Simulation summary

Formula, Symmetry, Case, Functional, Remark, Calculated VBM–CBM gap [eV]
C8H28F10N4O2Ti2, P21/c, -, DFT-HSE06, not the ground state, 2.23
Sn9Si2C, P3m1, uniaxial [1-100] strain of -1.6%, optB86b-vdW, -, 0.00
Al6BAs7, R3m, -, DFT-HSE06, -, 1.09
FePdSb, P4/nmm, spins 90° spiral, HSE12, -, 0.00
ordered CsLaTe0.5Se1.5, P3m1, (11-20)-plane biaxial strain: +1%, DFT-PBEsol, -, 1.53
Bi3SbTe6, R3m, -, DFT-HSE06, -, 0.72
ordered Ge0.75Sn0.25Se0.5Te0.5, P4mm, uniaxial [110] strain of +1.6%, mBEEF, -, 0.49
As4SO7, P-1, at 3 GPa, r²SCAN+D3(BJ), -, 2.99
GaAlPt2Rh, Cmmm, -, DFT-PBEsol, -, 0.00
Cu5Ag4Co3, P3m1, -, HSE12s, -, 0.00
Al3Sc2P3S3, Pmm2, -, N12-SX, -, 2.83
Bi2In7, P-31m, -, SCAN, -, 0.00
α-UH2O4, -, "(100) plane strained biaxially by +3%, remaining dimensions unchanged", DFT-HSE06, -, 4.00
Heusler AlVMn2, -, -, vdW-DF-cx, doubtful, 0.00
Rh4HfLa2Ge3, P-4m2, (100)-plane biaxial strain: +2%, r²SCAN+rVV10, -, 0.00
TaSbRh6, P4/mmm, "-3.6% strain along [110], no Poisson relaxation", DFT-HSE06, -, 0.00
corundum-type Ta2Mg4O9, -, P = 12 GPa, TPSSh, -, 5.38
TiBiF6, R-3, -, SCAN+rVV10, -, 0.00
VMgBr6, R-3, (0001)-plane biaxial strain: +1.5%, HSEsol, "doubtful: the run may have ended in a false, metastable or unconverged electronic or spin state", 0.00
MoPbF6, P312, uniaxial [0001] strain of -1.5%, sX-LDA, -, 2.13
Zn4AuCdBa2, Pm, -, rMS-RPBEl, -, 0.00
Sc5SiTe4, I4/m, +4.5% biaxial strain in the (001) plane, r²SCAN+D3(BJ)-ATM+SOC, -, 0.00
C7H4Br2O, P2_1/m, -, HSE06+D3(BJ), -, 2.76
ZnBe4S5, I-4m2, -, SCAN0, -, 4.95
ordered Hf0.25Ti0.25Zr0.5Se0.5Te1.5, P1, -, rVV10, -, 0.00
ordered SnS0.5Se1.5, Cm, ordered Cm structure with 50% unlike-atom pairs, optB88-vdW, -, 1.45
SrPb2SnTe3S, Pm, +2% uniaxial strain along [100], DFT-r2SCAN, -, 0.97
C24H12Cl4N4O2S8, P-1, P = 0.5 GPa, rVV10, -, 0.00
ZnBaSb2, P4/nmm, (001)-plane biaxial strain: +0.8%, r²SCAN+SOC, -, 0.00
Ga2B2N3Sb, P3m1, -, DFT (LDA), -, 0.00
Cr4BC, I422, -, MN12-SX, -, 0.00
chlorothiazide form I (C7H6ClN3O4S2), -, (001)-plane biaxial strain: +1%, MS1, -, 3.84